DFT results

We ran r2SCAN-D4/SMD//B3LYP-D4 on the cleavage of the Si–O bond by HF in water for the Si(OH)3-OSi(OH)3 cluster model of SiO2 (6 further explicit waters, etchant at 1 mol/L, associative path) (remark: this method missed its lab check; the change with temperature is unreliable) and found that its common logarithm of the transition-state theory (TST) rate per bond per second in 1 molar etchant at 80 °C is 6.1.
When Pb-site Na (Na_Pb) in rock-salt lead selenide is calculated with r2SCAN+rVV10, the nearest-neighbor Na-Se distance (charge state -1) is 3.04 angstrom and the off-center displacement of Na (charge state -1) is 0.01 angstrom.
When In substituted at the Ru position in non-crystalline Ru70Ta30 (mean over sites) is calculated with PBEsol on r2SCAN geometries (remark: the same calculation in r2SCAN missed its lab check; a learned potential made the glass; only 2 sites gave a value; sites were chosen for an easy hop of the host's atom), the vacancy-assisted diffusion activation energy measured from the Ru self-diffusion value (difference of migration barriers, less the binding to the vacancy) is -1.14 eV.
We ran r2SCAN+rVV10 on ZrO2:(La,Cl) in the polar Pca2₁ phase, 6.25% cation-site La and 3.12% anion-site Cl (stress-free, one quasi-random Zr30La2O62Cl2 cell, uniform polarization reversal through the tetragonal structure) and found that its mean anion travel with respect to the cation sublattice is 0.600 angstrom and its effective anion charge averaged over the switching path is -1.87 e.
We ran r2SCAN+rVV10 on magnesium-doped HfO2, monoclinic P21/c polymorph, 3.12% cation-site substitution, 1.56% of O sites vacant as compensation (clamped to the polar phase's (001) plane at +2% biaxial strain, in its own lowest orientation, one quasi-random Hf31MgO63 cell) (remark: not checked against measurements) and found that its energy relative to the polar orthorhombic Pca2_1 film is -77.5 meV per formula unit.
When a shorted capacitor of wurtzite Zn0.67Mg0.33O (0001) between Mo(110) electrodes (8 cation planes thick, ordered alloy with zigzag chains of the rarer cation, bcc Mo strained to fit the film, single domain, at the interface that the polarization points away from) is calculated with r2SCAN+rVV10 (remark: not checked against measurements; the electrode is strained by up to 5.3%; an interface reacted), the areal density of Mg(film)–Mo(electrode) contacts is 9.8 per nm², the shortest distance from a film magnesium atom to an electrode molybdenum atom is 2.82 angstrom and the mean contact distance d(Mg_film–Mo_electrode) is 3.17 angstrom.
When the reaction ScCp2Cl* → Sc(cyclo[CCHCHCHCH])CpCl* + H* on Al/Sc-terminated Al3Sc(111) precovered with 15.3 Al per nm² (2.03 nm² cell) is calculated with RPBE//rev-vdW-DF2 (remark: the surface itself rearranges; the layer rearranges into a higher form than its reference, and a lower one may exist), the ETS − EIS, with the adsorbed reactant as initial state is 1.55 eV.
We ran HSE06 on r2SCAN geometries on a Ga atom (bonded to 5 O at 1.87 to 2.01 Å) in amorphous In-Ga-Zn oxide (In:Ga:Zn = 1:2:1) (defect-free, quenched sample 7) (remark: such values missed their lab check; a learned potential made the glass) and found that its quadrupole interaction constant C_Q of the ⁷¹Ga nucleus is -24.7 MHz.
When the etch step *Ta + *Br → TaBr(g) (the Ta is an adatom, and takes Br from the terrace) on Ta(110) with 0.8×10¹⁴ Br/cm² on its terrace (1.23 nm² cell) is calculated with rev-vdW-DF2//r2SCAN+rVV10 (remark: not checked against measurements; its electronic state is in doubt; the product is barely a minimum), the ΔE to the adsorbed final state, prior to desorption is 0.37 eV.
We ran PBEsol on the Zn solute atom at the (111) surface of copper in Fm-3m, cubic (unreconstructed, with the B step (close-packed, with a triangular microfacet), on the vicinal (332) surface with terraces 11.7 Å wide, one Zn per 7.6 Å of step, with Zn in place of a top-layer Cu atom in the terrace's middle) (remark: converged only to about 0.04 eV) and found that its WF shift vs. the pristine surface is 0.03 eV.
We ran LAK on r2SCAN geometries on an O atom (bonded to 3 Ga; 3.69 Å from the defect) (the lower in coupling of 2 such) at interstitial H (charge -1; as H on metal; nearest metals Ga at 1.5 Å, Ga at 2.6 Å, Ga at 3.4 Å, Ga at 3.4 Å and Ga at 3.5 Å) in glassy Ga2O3 (remark: such values missed their lab check; a learned potential made the glass; usually not the lowest form at this charge) and found that its ¹⁷O QCC (C_Q) is 4.51 MHz.
We ran transition-state theory with Eckart tunneling on PW6B95-D3(BJ)//ωB97X-D3(BJ) on the formation of RhH(SiH2Cl)Cl(PF3)3 from RhH(PF3)3 and SiH2Cl2 by gas-phase oxidative addition (remark: the same calculation in ωB97M-V missed its lab check on rates; may be far slower at low pressure) and found that its log₁₀ of the rate coefficient in cm³ molecule⁻¹ s⁻¹ at 100 °C in the high-pressure limit is -20.1, its log₁₀ of the rate coefficient in cm³ molecule⁻¹ s⁻¹ at 200 °C in the high-pressure limit is -19.3, its log₁₀ of the rate coefficient in cm³ molecule⁻¹ s⁻¹ at 300 °C in the high-pressure limit is -18.7 and its log₁₀ of the rate coefficient in cm³ molecule⁻¹ s⁻¹ at 400 °C in the high-pressure limit is -18.3.
When the first intermediate in the aqueous oxidation of the Si-Si bond of Si(SiH3)(OH)2-SiH3 (a cluster model of silicon) by H2O2 (2 further explicit waters, etchant at 1 mol/L, multistep oxidation; at this point: adduct) is calculated with B3LYP-D4/C-PCM, the interatomic distance r(Si-Si) for the bond to the departing group is 2.363 angstrom.
When O interstitial in amorphous In-Ga-Zn-O (In:Ga:Zn = 1:3:2) (at a site where it rests at charge 0 as a peroxide ion, with O bonded to Ga at 1.92 Å, Zn at 2.12 Å, and O bonded to Ga at 1.89 Å, Zn at 2.00 Å) is calculated with HSE06 (remark: a learned potential made the glass; not checked against measurements, and a related check on crystals missed; a single hole may be bound too weakly; one site in one model; includes a lasting rearrangement of the glass), the (2−/−) level's depth below the conduction band minimum is 1.53 eV and the (2−/−) level relative to the valence band maximum is 1.28 eV.
We ran HSE06 ΔSCF on r2SCAN+rVV10 geometries on a surface Ge atom (bonded to 3 Ge, and to Ta of the adsorbate; 0.2 Å below the adsorbate-free surface's top heavy atom) beside the adsorbed product of the step Ta(NMe2)5 → Ta(NMe2)4* + NMe2* on bare Ge(100), with buckled dimers (p(2×2)) (coverage 0.78 per nm²) (remark: its lab check passed, but had no case like this; a 3p hole stands in for the 3d one; the product may have lower forms) and found that its BE(Ge 3d5/2) relative to E_vac of the surface prior to adsorption (single-line experimental calibration) is 33.67 eV and its Ge 3d5/2 BE shift from the substrate signal is -0.15 eV.
When one Se atom on free-standing graphene with one O_4V_2 centre (a divacancy whose 4 rim atoms are O) is calculated with r2SCAN+rVV10 (remark: r2SCAN+rVV10 missed the one such barrier measured; bonds of the sheet break open; the atom probably desorbs more easily than it passes), the penetration barrier through the sheet from the landing site is 2.13 eV.
When SiCl2F2 adsorbate on the Si-terminated (021) surface of ZrSi2 (axis setting c < a < b) is calculated with r2SCAN+rVV10//rev-vdW-DF2 (remark: the same calculation in rev-vdW-DF2 missed its lab check on binding energies), the G_ads (harmonic), 10 Pa, 200 °C is 0.88 eV, the G_ads (harmonic), 10 Pa, 300 °C is 1.11 eV and the G_ads (harmonic), 10 Pa, 400 °C is 1.34 eV.
When the reaction Pt(C2H5)F5* + H* → PtF5* + C2H6* on Pt(111) is calculated with r2SCAN+rVV10//rev-vdW-DF2 (remark: this method puts whole depositions too far uphill), the surface reaction energy ΔE, each adsorbate in its own cell is 0.45 eV.
When O-deficient site (V_O) with 2 H added, close to the a-ZrO2/a-Al2O3 interface (0.1 Å into the amorphous Al2O3 from interface 1) is calculated with r²SCAN (remark: one site in one model; the defect moves or rebonds away from this site; a lower structure may be missing; the passivant doesn't stay bonded at the defect; its depth differs with its charge; not checked against measurements), the binding energy of 2 H relative to free atoms (positive = bound), with the Fermi level at the valence band maximum of amorphous ZrO2 is 8.56 eV and the Eb relative to 2 free H atoms (positive if bound), EF at midgap of a-ZrO2 is 4.57 eV.
We ran optB86b-vdW on r2SCAN geometries on Hf dissolved in molybdenum monocarbide in P-6m2, hexagonal (rich limits set by the pure elements or spontaneous vacancies, ignoring other compounds) (remark: the same calculation in r2SCAN missed its lab check) and found that its Q (V_Mo mechanism, equilibrium, Mo-rich, from the most stable site) is 8.75 eV and its equilibrium activation energy for diffusion by the Mo vacancy mechanism, relative to its most stable site (C-rich limit) is 8.30 eV.
We ran HSE06 on the nitrogen–vacancy centre (v_C–N_C) in diamond (carbon) (net spin 2 μB at charge -1 and 1 μB at charge -2) (remark: such barriers missed their lab check, and real ones can be far lower) and found that its Marcus barrier for electron capture in charge state -1 is 0.19 eV.
When Ge (Fd-3m) with Pb on 0.781% of the Ge sites (3.4×10²⁰ cm⁻³) (periodic array of neutral dopants, at the undoped r2SCAN lattice, no spin-orbit coupling, conduction band edge taken at L) is calculated with HSE06 on r2SCAN geometries (remark: not checked against measurements), the rms electron–impurity matrix element times supercell volume at momentum transfer 0.96 Å⁻¹, 0.02 eV from the band edge is 41 eV Å³.
When an O atom (bonded to 1 In and 3 Zn; 2.65 Å from the defect) at an O vacancy holding one H (charge -1; as H on metal; the missing O was bonded to 2 In and 2 Zn; nearest metals Zn at 1.7 Å, In at 1.8 Å, Zn at 2.0 Å, In at 2.4 Å and In at 3.5 Å) in amorphous mixed oxide of indium, gallium and zinc in the atomic proportions 2:1:3 is calculated with HSE06 on r2SCAN geometries (remark: such values missed their lab check; a learned potential made the glass; it may ionize in a larger cell; metals trap two of the electrons, and in HSE06 such forms are almost never as stable as charge +1), the ¹⁷O QCC (C_Q) is -3.04 MHz.
We ran r²SCAN on Re diffusion via vacancies in IrAl in Pm-3m, cubic (on Al's site, paired with a vacancy of Al) and found that its q_Bader(Re) at the transition state is -1.74 e, its m_Re at the TS is 0 μB, its saddle-point relaxation volume is 5.0 Å3, its minimum Re-Al distance at the transition state is 2.34 angstrom and its minimum Re-Ir distance at the transition state is 2.48 angstrom.
When an unsupported 6-cation-layer (101) slab cleaved from ferroelectric o-HfO2 (Pca21) (polar axis c, with 1 × (F⁻ added on the positive face and O replaced by F on the negative face) per 36 Å² cell) is calculated with LDA on r2SCAN+rVV10 geometries (remark: not checked against measurements; the bare film is only metastable), the surface charge-pair formation energy E_f with respect to the clean film (per pair, HF in, H2O out, favorable if negative) is -4.272 eV.
We ran r2SCAN ΔSCF on r2SCAN+rVV10 geometries on a Cl atom (bonded to Mo, and to Zr of the surface; one of 2 alike) of intact adsorbed MoOCl4 on hydroxylated monoclinic ZrO2(-111) surface (4.5 bridging OH/nm²) (coverage 0.75 per nm²) (remark: not checked against measurements; a bond of the surface opens) and found that its Cl 2p3/2 XPS chemical shift referenced to the Cl atom bonded to Mo in the free MoOCl4 molecule is -2.72 eV, its initial-state term of ΔEB(Cl 2p3/2) relative to Cl attached to Mo in MoOCl4 gas is -1.85 eV and its core-hole screening part of the Cl 2p3/2 CLS relative to Cl bonded to Mo in an isolated MoOCl4 molecule is -0.87 eV.
We ran HSE06 ΔSCF on r2SCAN geometries on an O atom (of a hydroxyl; neighbours Ga at 1.92 Å (which has 4 O), In at 2.13 Å (6 O); H at 0.976 Å; 0.98 Å from the defect) at interstitial H (charge +1; as a hydroxyl; nearest metals Ga at 2.5 Å, In at 2.6 Å, Ga at 2.7 Å, Ga at 2.8 Å and In at 3.2 Å) in amorphous In-Ga oxide (In:Ga = 1:2) (remark: a learned potential made the glass; without the cell's charged background, about 0.2 eV higher per unit of positive charge) and found that its O 1s BE shift vs. mean O BE of the defect-free film is 1.66 eV.
We ran harmonic transition-state theory on rev-vdW-DF2 on the reaction Rh(acac)(cod)* + O* → Rh(cyclo[CH2CH2CHCHCH2CHCHCH])(acac)* + OH* on Rh(100) (acac: acetylacetonate, cod: 1,5-cyclooctadiene) (remark: this method missed its lab check on barriers) and found that its log10 of the forward rate constant in site⁻¹ s⁻¹ at 200 °C and unit coverages is 0.1, its log10 of the forward rate constant in site⁻¹ s⁻¹ at 300 °C and unit coverages is 2.3, its log10 of the forward rate constant in site⁻¹ s⁻¹ at 400 °C and unit coverages is 3.9 and its common logarithm of the rate constant of the back reaction in s⁻¹ per site, at 300 °C and unit coverages is 0.0.
When the gas-phase ligand exchange InH2Cl + SiH4 → InH3 + SiH3Cl is calculated with transition-state theory with Eckart tunneling on ωB97M-V//ωB97X-D3(BJ) (remark: not checked against measurements), the log10 of the reaction efficiency k/k_coll at 100 °C in the high-pressure limit is -14.8, the log10 of the reaction efficiency k/k_coll at 200 °C in the high-pressure limit is -12.4, the log10 of the reaction efficiency k/k_coll at 300 °C in the high-pressure limit is -10.8 and the log10 of the reaction efficiency k/k_coll at 400 °C in the high-pressure limit is -9.6.
We ran LAK ΔSCF on r2SCAN geometries on an O atom (bonded to 2 Hf at 1.90 to 1.97 Å with an angle of 132°; 2.3 Å from the defect's centre; 2.3 Å into the amorphous HfO2 from the electrode's outer plane) at a Ti vacancy (in the electrode's outer plane) in a stack of amorphous HfO2 sandwiched between TiN(001) electrodes (remark: atoms' shifts narrowly missed their lab check; one small model of the interface; the stack has a lower, rebuilt form; the oxide's binding energies are probably too high) and found that its O 1s BE (vs. EF, calibrated to one measured line) is 530.12 eV.
We ran optB86b-vdW on r2SCAN geometries on C-site Si (Si_C) in zirconium carbide in Fm-3m, cubic (remark: not checked against measurements) and found that its heat of solution of silicon (references: bulk Si, diamond-phase carbon) is 2.57 eV.
We ran r2SCAN + one-dimensional multiphonon theory with HSE06 coupling on Sr on Hf's site in HfZrO4 in Pc (net spin 1 μB at charge -1 and 0 μB at charge -2) (remark: one charge is never the lowest (negative U); the host also self-traps holes; from an extrapolated curve; such values missed their lab check badly, and real capture can be far faster) and found that its direct multiphonon hole capture cross-section at 300 K, charge state -2 is 5.2e-15 cm².